{"formula": "amorphous In-Ga-Zn oxide (In:Ga:Zn = 2:1:2)", "case": "nearest metal to an H on metal at interstitial H (charge -1)", "xc": "LAK ΔSCF on r2SCAN geometries", "remark": "not checked against measurements; a learned potential made the glass; some sites aren't minima in HSE06; some sites include a lasting rearrangement of the glass; most sites probably have a lower form", "In 3d binding energy shift scatter (1σ, 4 sites where the selected atom is In) [eV]": 0.27}
{"formula": "InGaZnO4 in a low-density amorphous state at 4.75 g/cm³", "case": "nearest metal to an H on metal at an O vacancy holding one H (charge -1; with two electrons trapped on metals)", "xc": "HSE06 ΔSCF on r2SCAN geometries", "remark": "not checked against measurements; a learned potential made the glass; some sites may ionize in a larger cell; some sites aren't minima in HSE06; most sites are probably less stable than at charge +1", "In 3d binding energy shift scatter (1σ, 4 sites where the selected atom is In) [eV]": 0.37}
{"formula": "amorphous indium gallium zinc oxide with an atomic ratio of In:Ga:Zn = 5:1:6", "case": "metal with a share of the trapped electrons at an O vacancy holding one H (charge -1; with two electrons trapped on metals)", "xc": "HSE06 ΔSCF on r2SCAN geometries", "remark": "not checked against measurements; a learned potential made the glass; most sites may ionize in a larger cell; some sites aren't minima in HSE06; some sites include a lasting rearrangement of the glass; most sites are probably less stable than at charge +1", "In 3d binding energy shift scatter (1σ, 14 sites where the selected atom is In) [eV]": 0.26}
{"formula": "amorphous oxide of In and Zn in the atomic ratio 5:1", "case": "metal with a share of the trapped electrons at interstitial H (charge -1; with two electrons trapped on metals)", "xc": "HSE06 ΔSCF on r2SCAN geometries", "remark": "not checked against measurements; a learned potential made the glass; most sites may ionize in a larger cell; most sites include a lasting rearrangement of the glass; most sites are probably less stable than at charge +1", "In 3d binding energy shift scatter (1σ, 13 sites where the selected atom is In) [eV]": 0.23}
{"formula": "amorphous indium gallium zinc oxide with an atomic ratio of In:Ga:Zn = 1:1:4", "case": "metal atom (of those within 4 Å) whose 1s level changes most at an O vacancy (charge +2)", "xc": "LAK ΔSCF on r2SCAN geometries", "remark": "not checked against measurements; a learned potential made the glass; some sites include a lasting rearrangement of the glass", "In 3d binding energy shift scatter (1σ, 4 sites where the selected atom is In) [eV]": 0.11, "Zn 2p binding energy shift scatter (1σ, 11 sites where the selected atom is Zn) [eV]": 0.34}
{"formula": "amorphous In-Ga-Zn oxide (In:Ga:Zn = 3:1:1)", "case": "nearest metal to an H on metal at an O vacancy holding one H (charge +1)", "xc": "HSE06 ΔSCF on r2SCAN geometries", "remark": "not checked against measurements; a learned potential made the glass; some sites include a lasting rearrangement of the glass", "In 3d binding energy shift scatter (1σ, 5 sites where the selected atom is In) [eV]": 0.19}
{"formula": "amorphous In-Ga oxide (In:Ga = 2:1)", "case": "metal with a share of the trapped electrons at interstitial H (charge -1; with two electrons trapped on metals)", "xc": "r2SCAN ΔSCF", "remark": "not checked against measurements; a learned potential made the glass; some sites may ionize in a larger cell; some sites aren't minima in HSE06; some sites include a lasting rearrangement of the glass; most sites are probably less stable than at charge +1", "In 3d binding energy shift scatter (1σ, 11 sites where the selected atom is In) [eV]": 0.28}